Computed values

Formula  Symmetry  System  Theory  Remark  Result
vacuum-separated ZrO₂ (101) slab containing 8 cation planes and constructed from the non-centrosymmetric orthorhombic structure (space group Pca2_1)  -  polar axis ∥ c, double-sided HF adsorption at 1 per 37 Å² per face  r²SCAN+rVV10  not checked against measurements; it may have no barrier to the lower form; only metastable  mean bond distance to the cations for 2-coordinate OH on the negatively polarised face 2.21 angstrom; mean q_Bader of OH bound to 2 cations (P− surface) -0.68 e
bare NiSi(010), in the setting Pnma, whose b is the shortest axis  -  C atom (bonded to 3 H and C) of intact adsorbed BuSH, coverage 0.89 per nm²  r²SCAN on r²SCAN+rVV10 geometries  the thin slab distorts; the surface is metastable, as it has a lower form; at best metastable, as a reacted form is lower  ground-state q_Bader(C) 0.01 e
amorphous In-Zn oxide (In:Zn = 1:2)  -  84 O atoms, defect-free, quenched sample 4  r²SCAN with semicore states  such values missed their lab check; a learned potential made the glass  absolute oxygen-17 quadrupolar coupling C_Q averaged over all oxygen atoms 2.63 MHz; ¹⁷O QCC C_Q (mean magnitude over the 12 oxygen atoms coordinated to 3 metal centers) 3.89 MHz; ¹⁷O QCC C_Q (mean magnitude over the 68 oxygen atoms coordinated to 4 metal centers) 2.40 MHz; ¹⁷O QCC C_Q (mean magnitude over the 4 oxygen atoms coordinated to 5 metal centers) 2.63 MHz
N diffusion in Mo (bulk)  -  -  RPBE  the same calculation in r2SCAN missed its lab check  energy difference between substitutional N and the most stable state of N there 0.87 eV; relative stability of the N interstitial (energy above the lowest-energy N state there) 0.00 eV
Ta_Hf paired with N_O at the 180° ferroelectric domain wall on (100) in Pca2₁-HfO₂  -  tetragonal-reversed, polar-in-register wall, charge 0, positions (0, 0, 0) and (0.25, -0.25, 0.25) of the non-polar parent unit cell, 3-fold coordinated O, one defect every 51 Å² of wall, wall advancing by O crossing the cation plane  PBEsol on r²SCAN+rVV10 geometries  not checked against measurements  domain-wall motion barrier without the defect, for the same wall area 0.103 eV
reaction Ti(CH3)Cl3* → Ti(CH3)Cl2* + Cl* on Al-terminated γ-TiAl(110) precovered with 8.8 Cl per nm²  -  1.37 nm² surface supercell  harmonic transition-state theory on r²SCAN+rVV10//rev-vdW-DF2  the same calculation in rev-vdW-DF2 missed its lab check on clean surfaces' barriers; the surface itself rearranges; the layer rearranges into a lower form than its reference; an adsorbed state may be short-lived; counts from the reactant's rearranged layer; the top may be too high, as its layer is in a higher form than the reactant's; the search may have missed a lower arrangement of the layer; may include a further rebuilding of the surface; the layer is metastable; only an estimate, as no saddle converged; the slab's lower magnetic state isn't used; may be too fast, as any rise to the separated fragments isn't counted  200 °C forward rate constant, log10(k/s⁻¹) -18.6; 300 °C forward rate constant, log10(k/s⁻¹) -13.6; 400 °C forward rate constant, log10(k/s⁻¹) -10.1
the reaction Sc(MeCp)3(g) + SiH3CH3(g) → ScSi(s) + 3 cyclo[C(CH2)CHCHCHCH](g) + 5/2 H2(g) + CH4(g)  -  -  ωB97M(2) with measured sublimation enthalpies and rev-vdW-DF2's formation energy of the solid  the same calculation in ωB97M-V missed its lab check  ΔrH(298 K) 5.25 eV
clean Ta(110)  -  band of the bend of CH bonded to two C and Ru (mixed with the C-C stretch of CH bonded to two C and Ru; the highest in wavenumber of 6 such; 2 modes per cell) at the reacting site after the step RuCp2 → Ru(C5H5)* + C5H5*, 1.2 nm² supercell  r²SCAN+rVV10  not checked against measurements; the product may have lower forms  per-cell infrared absorption intensity for light polarized normal to the surface 0.1 km/mol
β-gallium sesquioxide  -  Mn atom occupying a Ga lattice site, octahedral Ga site, charge state +1, 3 unpaired electrons  DFT-r2SCAN  -  on-site force constant of Mn along the softest direction 24.4 eV/Å²; intermediate principal value of the onsite force-constant tensor Φii of the manganese atom 28.2 eV/Å²; largest eigenvalue of the on-site force-constant matrix of Mn 29.8 eV/Å²
TaN  P-6m2  In migration by the interstitial mechanism  RPBE on r²SCAN geometries  not checked against measurements  in-plane migration barrier, (001) plane 3.99 eV; upper bound on the barrier to 3D long-range migration, Em 4.21 eV; dissolution energy of In at the rate-limiting saddle point (reference: bulk indium) 18.31 eV; ΔE (true interstitial − most stable form, on a host atom's site) 0.97 eV; diffusion barrier between interstitial sites, excluding paths that rest on a host atom's site 3.19 eV
two-atom system of uncharged Re and Os in free space  -  lowest-lying state found, measured from the free-atom dissociation limit  scalar-relativistic ωB97M-V  not checked against measurements  interaction energy at a separation of 0.45 Å 7505.5 eV; interaction energy at a separation of 0.5 Å 5277.8 eV; interaction energy at a separation of 0.6 Å 2660.6 eV; interaction energy at a separation of 0.7 Å 1447.5 eV; interaction energy at a separation of 0.8 Å 822.2 eV; interaction energy at a separation of 0.9 Å 479.2 eV
hexagonal lanthanum sesquioxide  #164  Ni atom occupying a La lattice site, charge -2, spin 1/2, about C1 symmetry, nucleus: O with 1 Ni at 1.94 Å and 3 La at 2.37 to 2.43 Å, 1.94 Å from the atom with the most spin, mean of 2 alike  r²SCAN on HSE06 geometries  -  ¹⁷O CQ -2.72 MHz; Voronoi spin population of the atom 0.010 electrons